Simulation summary

compound & case & method & remark & result \\
\hline
gaseous (3-aminopropyl)triethoxysilane (APTES) & Si atom (bonded to 3 O and C), isolated molecule & PBEsol ΔSCF on r2SCAN+rVV10 geometries & - & core-level Si 2p3/2 binding energy (from the vacuum level, calibrated to one measured line) 106.74 eV; core-level Si 2p3/2 binding-energy shift (relative to Si bonded to 4 H in gaseous SiH4) -0.36 eV \\
gaseous ethoxytrimethylsilane (SiMe3(OEt)) & Si atom (bonded to O and 3 C), isolated molecule & PBEsol ΔSCF on r2SCAN+rVV10 geometries & - & core-level Si 2p3/2 binding energy (from the vacuum level, calibrated to one measured line) 106.23 eV; core-level Si 2p3/2 binding-energy shift (relative to Si bonded to 4 H in gaseous SiH4) -0.87 eV \\
α-quartz SiO2(10-10) with 7.6 vicinal silanols per nm² & - & HSE06 ΔSCF on r2SCAN+rVV10 geometries & its lab check passed, but had no case like this & core-level Si 2p3/2 binding energy (interior line, about 5 Å deep, from the vacuum level, calibrated to one measured line) 108.83 eV; core-level O 1s binding energy (interior line, about 5 Å deep, from the vacuum level, calibrated to one measured line) 538.09 eV \\
HfO$_2$ (amorphous, 6.7 surface OH per nm²) & Si atom (bonded to 4 O, and to O of the surface) of intact adsorbed Si(OEt)4, coverage 0.84 per nm² & PBEsol ΔSCF on r2SCAN+rVV10 geometries & its lab check passed, but had no case like this; one small patch, and a learned potential made the glass; a bond of the surface opens & core-level Si 2p3/2 binding energy (from the vacuum level of the adsorbate-free surface, calibrated to one measured line) 107.31 eV \\
bare NiAl (110) substrate & Si atom (in Cl3Si; bonded to 3 Cl, and to Ni of the surface) of reacted SiCl4 (split into Cl3Si (on Al and Ni) and Cl (on Al and Ni)), coverage 1.08 per nm² & r2SCAN ΔSCF on r2SCAN+rVV10 geometries & its lab check passed, but had no case like this; other products may be lower & core-level Si 2p3/2 binding energy (from the Fermi level, calibrated to one measured line) 101.62 eV \\
clean Si-Co-Si trilayer-terminated CoSi$_2$(111) & surface Si atom (bonded to 3 Co and 3 Si, and to O of the adsorbate; 0.1 Å below the adsorbate-free surface's top heavy atom) beside reacted AlMe2(OiPr) (split into C4H10AlO (on Co and Si) and CH3 (on Si)), coverage 0.91 per nm² & r2SCAN ΔSCF on r2SCAN+rVV10 geometries & its lab check passed, but had no case like this; other products may be lower & core-level Si 2p3/2 binding energy (from the Fermi level, calibrated to one measured line) 99.72 eV; core-level Si 2p3/2 binding-energy shift (relative to the substrate's own line) 0.33 eV; initial-state part of the Si 2p3/2 shift (relative to the substrate's own line) 0.29 eV; final-state (screening) part of the Si 2p3/2 shift (relative to the substrate's own line) 0.04 eV \\
(0001) face of ruthenium with 25% of its hcp hollows filled by oxygen in a 2×2 superstructure & Si atom (in C2H6NSi; bonded to N, and to 3 Ru of the surface) of reacted SiH3(NMe2) (split into C2H7NSi (on Ru) and 2 × H (on Ru)), coverage 0.99 per nm² & PBEsol ΔSCF on r2SCAN+rVV10 geometries & its lab check passed, but had no case like this; other products may be lower & core-level Si 2p3/2 binding energy (from the Fermi level, calibrated to one measured line) 99.87 eV \\
clean (010)-oriented NiSi surface (Pnma convention, b shorter than a and c) & surface Si atom (bonded to 4 Ni and Si, and to Cl of the adsorbate; 0.1 Å above the adsorbate-free surface's top heavy atom; one of 2 alike) beside reacted SnCl4 (split into Cl2Sn (on Ni and Si) and 2 × Cl (on Si)), coverage 0.89 per nm² & RPBE ΔSCF on r2SCAN+rVV10 geometries & its lab check passed, but had no case like this; the thin slab distorts; the surface is metastable, as it has a lower form; other products may be lower & core-level Si 2p3/2 binding energy (from the Fermi level, calibrated to one measured line) 99.89 eV; core-level Si 2p3/2 binding-energy shift (relative to the substrate's own line) 0.22 eV \\